Simulation summary

According to DFT (PBEsol), Mg$_3$ZnO$_4$ (Cmmm, orthorhombic) has a lowest zone-center optical phonon frequency (negative if imaginary) of 156.4 cm⁻¹, an orientation-averaged phonon thermal conductivity at 300 K of 18.65 W/(m K) and an average κ$_L$ at 300 K (isotopically pure) of 19.36 W/(m K).
At the DFT (PBEsol) level, Mg$_4$SSe$_2$Te (Pmm2, orthorhombic) shows a lowest zone-center optical phonon frequency (negative if imaginary) of 46.74 cm⁻¹, an average ε$_∞$ of 4.910 and a long-wavelength refractive index n$_∞$ averaged over polarisation directions of 2.216.
According to MACE-MPA-0 (machine-learned potential), MgIrCuGa (F$\bar{4}$3m, cubic) has a lowest zone-center optical phonon frequency (negative if imaginary) of 94.33 cm⁻¹.
At the HSE12s level, Sr$_2$RuAlO$_6$ (Fm$\bar{3}$m, cubic) (+1% (001) biaxial strain) (remark: not the ground state) shows a lowest zone-center optical phonon frequency (negative if imaginary) of 41.49 cm⁻¹.
According to rVV10, AgGeSeS$_2$ (C2/m, monoclinic) (-1.5% (001) biaxial strain) has a lowest zone-center optical phonon frequency (negative if imaginary) of 25.99 cm⁻¹.
At the DFT (PBEsol) level, BaMg$_4$Ge$_2$Si (P4/mmm, tetragonal) shows a lowest zone-center optical phonon frequency (negative if imaginary) of 73.92 cm⁻¹.
At the DFT (PBEsol) level, SnGe$_3$Si$_6$ (I$\bar{4}$m2, tetragonal) (uniaxial ε_[110] = -3%, ε$_⊥$ = 0) shows a lowest zone-center optical phonon frequency (negative if imaginary) of 59.50 cm⁻¹.
According to BEEF-vdW, CuIn$_2$AsSe$_2$ (I$\bar{4}$m2, tetragonal) (-3% (001) biaxial strain) has a lowest zone-center optical phonon frequency (negative if imaginary) of 45.11 cm⁻¹.
At the rVV10 level, Ti$_2$MoS$_5$Se (Cm, monoclinic) shows a lowest zone-center optical phonon frequency (negative if imaginary) of 80.80 cm⁻¹.
According to DFT (PBEsol), AgCuAsO4 (I-4) has a lowest zone-center optical phonon frequency (negative if imaginary) of 72.30 cm⁻¹.
According to DFT (r2SCAN), LiAg2SbS4 (I-4) (+0.5% uniaxial strain along [110]) has a lowest zone-center optical phonon frequency (negative if imaginary) of 27.62 cm⁻¹.
According to DFT (PBEsol), SrCo$_2$P$_2$ (P3$_2$21, trigonal) (keeping the SrIr$_2$P$_2$ lattice) has a lowest zone-center optical phonon frequency (negative if imaginary) of 94.25 cm⁻¹.